Calculated properties

Q: What does ωB97M-V/SMD//B3LYP-D4 with 12 explicit outer waters give for the complexation equilibrium [SnCl₂(OH)₂(H₂O)₂] + H⁺ + Cl⁻ ⇌ [SnCl₃(OH)(H₂O)₂] + H₂O in aqueous medium (remark: not checked against measurements, and ωB97M-V/SMD's mean absolute error on binding constants is 1.8 log units)?
A: The log10(Keq) at T = 25 °C is 3.4 and the standard Gibbs free energy change for the reaction at 25 °C is -19.3 kJ mol⁻¹.

Task: estimate the PBE0-D3(BJ)/SMD//B3LYP-D4 with 12 explicit outer waters result for the reaction of [SbF(OH)₅]⁻ with HF in water to give [SbF₂(OH)₄]⁻ and H₂O (remark: not checked against measurements, and ωB97M-V/SMD's mean absolute error on binding constants is 1.8 log units).
Answer: log10(Keq) at T = 25 °C 4.2

Task: estimate the PBE0-D3(BJ)/SMD//B3LYP-D4 with no outer waters and a literature proton hydration energy result for the H⁺-consuming complexation of aqueous [Ti(OH)₄(H₂O)₂] by NO₃⁻ yielding [TiO(NO₃)(OH)(H₂O)₃] and H₂O (ligand, in any protonation state: nitrate) (remark: not checked against measurements, and ωB97M-V/SMD's mean absolute error on binding constants is 8.1 log units).
Answer: log10(Keq) at T = 25 °C 3.9

Q: What does LC-ωPBE-D3(BJ)/SMD//B3LYP-D4 with no outer waters give for the reaction of [VO₂F(OH)]⁻ with HF in water to give [VO₂F₂]⁻ and H₂O (remark: not checked against measurements, and ωB97M-V/SMD's mean absolute error on binding constants is 8.1 log units)?
A: The log10(Keq) at T = 25 °C is 7.2.

Q: What does r²SCAN-D4/SMD//B3LYP-D4 with 12 explicit outer waters give for the aqueous equilibrium [TaO(OH)3(H2O)2] + HCO3⁻ + H⁺ ⇌ [Ta(HCO3)(OH)4(H2O)] + H2O (ligand, in any protonation state: carbonate) (remark: not checked against measurements, and ωB97M-V/SMD's mean absolute error on binding constants is 1.8 log units)?
A: The log10(Keq) at T = 25 °C is 5.2.

Task: estimate the ωB97M-V/SMD//B3LYP-D4 with 12 explicit outer waters result for the reaction [VO(O₂)(H₂O)₄]⁺ + H₂O₂ ⇌ [VO(H₂O₂)(O₂)(H₂O)₃]⁺ + H₂O in aqueous solution (ligand, in any protonation state: peroxide) (remark: not checked against measurements, and ωB97M-V/SMD's mean absolute error on binding constants is 1.8 log units).
Answer: log10(Keq) at T = 25 °C -0.9 and standard Gibbs free energy change for the reaction at 25 °C 5.3 kJ mol⁻¹

Task: estimate the LC-ωPBE-D3(BJ)/SMD//B3LYP-D4 with no outer waters result for the ligand substitution [Hf(OH)₂(H₂O)₆]²⁺ + C₆H₆O₂ ⇄ [Hf(C₆H₅O₂)(OH)(H₂O)₅]²⁺ + 2 H₂O in aqueous medium (ligand, in any protonation state: catecholate) (remark: not checked against measurements, and ωB97M-V/SMD's mean absolute error on binding constants is 8.1 log units).
Answer: log10(Keq) at T = 25 °C 4.0

Q: What does ωB97M-V/SMD//B3LYP-D4 with no outer waters give for the complexation of aqueous [NbOF₃(H₂O)₂] by HF to form [NbF₄(OH)(H₂O)] with loss of H₂O (remark: not checked against measurements, and ωB97M-V/SMD's mean absolute error on binding constants is 8.1 log units)?
A: The log10(Keq) at T = 25 °C is 2.2 and the standard Gibbs free energy change for the reaction at 25 °C is -12.5 kJ mol⁻¹.

Task: estimate the ωB97M-V/C-PCM//B3LYP-D4 with no outer waters result for the reaction [Ge(OH)₆]²⁻ + C₂H₅NO₂ ⇌ [Ge(C₂H₄NO₂)(OH)₅]²⁻ + H₂O in aqueous solution (ligand, in any protonation state: glycinate) (remark: not checked against measurements, and ωB97M-V/SMD's mean absolute error on binding constants is 8.1 log units).
Answer: log10(Keq) at T = 25 °C 9.1

Task: estimate the LC-ωPBE-D3(BJ)/SMD//B3LYP-D4 with no outer waters result for the reaction [Sn(HO₂)₂(OH)₄]²⁻ + H₂O₂ ⇌ [Sn(HO₂)₃(OH)₃]²⁻ + H₂O in aqueous solution (ligand, in any protonation state: peroxide) (remark: not checked against measurements, and ωB97M-V/SMD's mean absolute error on binding constants is 8.1 log units).
Answer: log10(Keq) at T = 25 °C 0.1

Task: estimate the PBE0-D3(BJ)/SMD//B3LYP-D4 with no outer waters and a literature proton hydration energy result for the aqueous equilibrium [Zr(OH)4(H2O)2] + HSO3⁻ + H⁺ ⇌ [Zr(SO3)(OH)2(H2O)4] (ligand, in any protonation state: sulfite) (remark: not checked against measurements, and ωB97M-V/SMD's mean absolute error on binding constants is 8.1 log units).
Answer: log10(Keq) at T = 25 °C 6.6

Task: estimate the ωB97M-V/SMD//B3LYP-D4 with no outer waters result for [Hf(OH)₂(H₂O)₆]²⁺(aq) + NH₃(aq) ⇌ [Hf(NH₃)(OH)₂(H₂O)₅]²⁺(aq) + H₂O (remark: not checked against measurements, and ωB97M-V/SMD's mean absolute error on binding constants is 8.1 log units).
Answer: log10(Keq) at T = 25 °C 2.8 and standard Gibbs free energy change for the reaction at 25 °C -16.1 kJ mol⁻¹